DFT results

Within HSE06-D3(BJ)//r2SCAN+rVV10, the ligand transfer O* + NbCl5 → O-NbCl4* + Cl*, which hands Cl to a top Hf atom (originally bonded to 5 O) on bare amorphous HfO2 (1.19 nm² cell) (remark: not checked against measurements; one patch of a glass that a learned potential made) is found to have an adsorption energy of the reactant in the initial state, negative when bound of -3.65 eV and a ΔE_rxn (separated reactants → product) of -3.62 eV.
a substrate-free Hf0.5Zr0.5O2 film 5 cation layers thick, cut parallel to the (101) plane of the non-polar Pbcn crystal (indexed on a 4.9 × 5.7 × 5.2 Å cell, Hf and Zr in alternate planes, bare) was studied in r2SCAN+rVV10 (remark: not checked against measurements; it may have no barrier to the lower form; only metastable), where its surface stress f along the 5.69 Å cell axis (f > 0 for tension) equals 2.40 N/m, its surface stress τ transverse to the 5.69 Å unit-cell edge (τ > 0 tensile) equals 5.95 N/m and its magnitude of the surface shear stress along the 5.69 Å cell edge equals 1.03 N/m.
Within PBEsol, S solute occupying an interstitial site at a Σ75 (3 -4 0)/(2 -11 10) asymmetric boundary in bcc Mo, θ = 52.2° (site ranked 31 of 93 from the most stable by a learned potential, 0.67 solute atoms per nm²) (remark: not checked against measurements; the solute changed the boundary's structure) is found to have a segregation energy E_seg, referenced to the lowest-energy site in bulk Mo (negative means segregation is favorable) of -1.28 eV.
Within r2SCAN, a Zn atom (bonded to 4 O; 3.46 Å from the defect) at an O vacancy holding one H (charge -1; as H on metal; the missing O was bonded to 1 In, 1 Ga and 2 Zn; nearest metals Ga at 1.9 Å, Zn at 2.0 Å, Zn at 2.3 Å, In at 2.9 Å and Zn at 3.5 Å) in amorphous In-Ga-Zn oxide (In:Ga:Zn = 1:3:6) (remark: not checked against measurements; a learned potential made the glass; it may ionize in a larger cell; metals trap two of the electrons, and in HSE06 such forms are almost never as stable as charge +1; without the cell's charged background, about 0.2 eV higher per unit of positive charge; with the core hole its sign may differ) is found to have a Zn 1s binding energy shift in the initial-state approximation, relative to the Zn mean in the pristine film of 0.20 eV and a change in the atom's initial-state Zn 1s binding energy on introducing the defect of 0.10 eV.
the SiH3I* → SiH3* + I* step on the Ni-terminated δ-Ni2Si(100) slab (axes b < a < c) was studied in harmonic transition-state theory on r2SCAN+rVV10//rev-vdW-DF2 (remark: the same calculation in rev-vdW-DF2 missed its lab check on barriers; it probably has a faster way to split), where its log10 of the forward rate coefficient in s⁻¹ at 200 °C equals 9.4, its log10 of the forward rate coefficient in s⁻¹ at 300 °C equals 10.0, its log10 of the forward rate coefficient in s⁻¹ at 400 °C equals 10.4, its log10 of the reverse rate constant in s⁻¹ at 300 °C, per site at unit coverages equals 1.5 and its reactive sticking coefficient at 300 °C (log10) equals 0.0.
Rh self-diffusion along the Σ11 (113)[1-10] symmetric tilt grain boundary in fcc Rh was studied in PBEsol (remark: the same calculation in r2SCAN missed its lab check), where its formation energy of a Rh vacancy, E_f^vac equals 1.76 eV and its formation energy of the Rh self-interstitial atom (SIA) equals 4.51 eV.
Within LAK on r2SCAN geometries, a Zn atom (neighbours O at 1.96, 1.99, 2.03, 2.11 and 2.20 Å; H at 2.16 Å; nearest metal In at 2.94 Å; 2.16 Å from the defect) at interstitial H (charge 0; as H on metal; nearest metals Zn at 2.2 Å, In at 2.5 Å, In at 2.6 Å, In at 2.9 Å and Zn at 3.0 Å) in amorphous In-Zn-O with In:Zn = 1:2 (remark: a learned potential made the glass; the structure isn't a minimum in HSE06; this form is never the stable one in HSE06) is found to have a s-orbital spin population in the atom's PAW sphere of -0.006 electrons, a p component of the local spin magnetization in the PAW sphere of -0.004 electrons and an atomic d spin population ρd within the PAW radius of 0.020 electrons.
Within B2GP-PLYP-D3(BJ)//ωB97X-D3(BJ), dissociative electron ionisation of an isolated C2F3I molecule giving neutral C2F3, I⁺ and 2 outgoing electrons (parent molecule: trifluoroiodoethylene) (remark: this method's mean absolute error is over its lab check's limit) is found to have an Eth (thermochemical, 0 K) of 13.14 eV.
Within a collision-limit estimate on r2SCAN-D4//PBE0-D3(BJ), the gas-phase reaction [ZnMe(NEtMe)]2 → 2 ZnMe(NEtMe) (remark: not checked against measurements) is found to have a log10 of the upper-bound first-order rate constant (s⁻¹) in the high-pressure limit at 200 °C of 5.9, a log10 of the upper-bound first-order rate constant (s⁻¹) in the high-pressure limit at 300 °C of 8.4 and a log10 of the upper-bound first-order rate constant (s⁻¹) in the high-pressure limit at 400 °C of 10.1.
low-density a-SiO2 with one extra In atom (charge +1, Fermi level at mid-gap, mean over cells' lowest sites) was studied in r2SCAN (remark: not checked against measurements; the glass is a bond-switching model), where its solution energy referenced to bulk In equals 0.50 eV and its insertion energy relative to an isolated In atom equals -1.90 eV.
dissociative electron ionisation of an isolated Si(SiH3)Cl3 molecule giving neutral Si(SiH3)Cl2, Cl⁺ and 2 outgoing electrons was studied in B2GP-PLYP-D3(BJ)//ωB97X-D3(BJ) (remark: not checked against measurements), where its Eth (thermochemical, 0 K) equals 17.42 eV.
Within r2SCAN, Ag (fcc) sigma-9 (221)[1-10] symmetric tilt boundary containing Te (substituting for Ag 0.6 Å from the boundary plane, one solute atom per 0.76 nm²) (remark: this method missed its lab check) is found to have an impurity segregation energy with respect to the substitutional position in bulk Ag (negative = attractive) of -0.34 eV.
Within r2SCAN+rVV10, a (110)-stacked superlattice of MgO and BeO, both in the sodium chloride structure (2 and 1 cation planes in turn, stress-free, space group P21/m) (remark: not checked against measurements) is found to have an average bond length at the Mg sites of 2.082 Å, a shortest Mg bond length of 2.034 Å, an effective coordination number of Mg of 5.8, a maximum displacement d_max of Mg from its ideal site of 0.11 Å, an average bond length at the Be sites of 1.569 Å and a shortest Be bond length of 1.557 Å.
Within r2SCAN+rVV10, wurtzite AlN with 41.7% Sc on the cation sublattice, the Sc atoms filling neighboring basal planes in turn (stress-free, Al28Sc20N48 cell, uniform polarization reversal through the layered hexagonal structure) (remark: not checked against measurements) is found to have a polarization switching barrier of 52.2 meV per formula unit and a ΔE between final and initial polarization states, E_final − E_initial, with dopants kept on their original sites of -8.1 meV per formula unit.
Within r2SCAN on PBEsol geometries, random substitution of aluminum by copper in intermetallic IrAl (Pm-3m, no. 221) (11.8 per 100 lattice sites, or 24% of the Al sites) is found to have an approximate relative contribution of iridium to the PDOS at EF of 78 %, an approximate relative contribution of aluminum to the PDOS at EF of 0.0 % and an approximate relative contribution of copper to the PDOS at EF of 22 %.
Within LC-ωPBE-D3(BJ)/SMD//B3LYP-D4, the aqueous cleavage of the Si-O bond of Si(OH)3-OB(OH)2 (a cluster model of borosilicate glass) by HF2⁻ (3 further explicit waters, etchant at 1 mol/L, associative path) (remark: this method missed its lab check) is found to have a Gibbs free energy of activation ΔG‡ at 25 °C for the greatest climb from the reactants or any previously reached minimum of 44.5 kJ mol⁻¹ and a log10 of the per-bond transition state theory rate in s⁻¹ at 25 °C in 1 M etchant of 5.0.
Within ωB97X-D3(BJ), gaseous InI⁻ (doublet, anion of: indium monoiodide) is found to have an In–I separation of 2.866 Å.
An O atom (bonded to 3 In and 1 Zn at 1.92 to 2.44 Å) in amorphous oxide with a metal composition of In:Ga:Zn = 3:1:1 (defect-free, quenched sample 1) was studied in r2SCAN with semicore states (remark: such values missed their lab check; a learned potential made the glass), where its electric quadrupole coupling constant C_Q of the O-17 nucleus equals 2.98 MHz.
Within LAK on r2SCAN geometries, an O atom (bonded to 3 Ga and 1 Zn; to 3 Ga without the defect; 3.78 Å from the defect) at interstitial H (charge -1; as a hydroxyl; nearest metals Zn at 2.1 Å, Ga at 2.3 Å, Ga at 2.5 Å, In at 2.9 Å and In at 3.2 Å) in amorphous InGaZnO4 (cooled at 270 K/ps) (remark: such values missed their lab check; a learned potential made the glass; metals trap two of the electrons, and in HSE06 such forms are almost never as stable as charge +1; includes a lasting rearrangement of the glass) is found to have an electric quadrupole coupling constant C_Q of the O-17 nucleus of -3.12 MHz.
the (211) twin boundary in C11b WSi2 was studied in r2SCAN, where its smallest distance between two Si atoms equals 2.40 Å, its minimum Si-W distance equals 2.47 Å and its smallest distance between two W atoms equals 3.14 Å.
Within r2SCAN ΔSCF on r2SCAN+rVV10 geometries, a C atom (in C5O5W; bonded to O and W, and to Ni of the surface) of reacted W(CO)6 (split into C5O5W (on Al and Ni) and CO (on Ni)) on NiAl(110) (clean surface) (coverage 1.08 per nm²) (remark: its lab check passed, but had no case like this; other products may be lower) is found to have a C 1s core-electron binding energy (CEBE) from EF on a scale anchored to one measured line of 285.50 eV.
Within r2SCAN+rVV10, an N atom (in C2H8N, which has no bond to the surface; bonded to 2 H and 2 C; donating 2 H bonds to O) of reacted HNMe2 (turned into C2H8N (with H from the slab, with no bond to the surface)) on O-terminated TiN(111) (1 ML of O on the sites of the next N layer, with H on one third of the O atoms) (coverage 1.08 per nm²) (remark: an idealized termination; other products may be lower) is found to have a smallest bond length d(N–H) of 1.05 Å, a length of the longest nitrogen–hydrogen bond of 1.07 Å, a length of the N–C bond of 1.47 Å, a r(H···O) of the shortest donated H-bond of 1.56 Å and a perpendicular height above the outermost heavy atom of the adsorbate-free substrate of 2.1 Å.
Within ωB97M-V//ωB97X-D3(BJ), the ZrCl4···CH3OH precursor complex on the gas-phase protolysis pathway to Zr(CH3O)Cl3 + HCl (singlet) (remark: not checked against measurements) is found to have a relative enthalpy ΔH at 298 K (isolated reactants taken as zero) of -79.4 kJ mol⁻¹.
a free-standing (-101) slab of monoclinic (P21/c) ZrO2 with 8 cation layers (at -1.5% biaxial strain, bare) was studied in one-shot HSE06 on r2SCAN+rVV10 orbitals and geometries (remark: not checked against measurements; the k-mesh can miss a band edge), where its E_vac − E_VBM averaged over both surfaces equals 7.34 eV, its electron affinity χ (two-surface average) equals 2.09 eV and its theoretical E_gap (counting any surface states) equals 5.24 eV.